(001) surface of non-polar orthorhombic (Pbcn) Hf0.5Zr0.5O2, with water at a chemical potential of -1.0 eV from a free molecule's energy at 0 K, lowest termination found
functional: r2SCAN+rVV10
remark: not checked against measurements
water coverage: 7.1 H2O per nm²

(001) surface of tetragonal (P42/nmc) HfO2, indexed on the primitive cell, with water at a chemical potential of -1.0 eV from a free molecule's energy at 0 K, lowest termination found
functional: r2SCAN+rVV10
remark: not checked against measurements
water coverage: 7.9 H2O per nm²

(101) surface of non-polar orthorhombic (Pbcn) ZrO2, with water at a chemical potential of -1.0 eV from a free molecule's energy at 0 K, lowest termination found
functional: r2SCAN+rVV10
remark: not checked against measurements; the Pbcn crystal isn't quite a minimum
water coverage: 7.4 H2O per nm²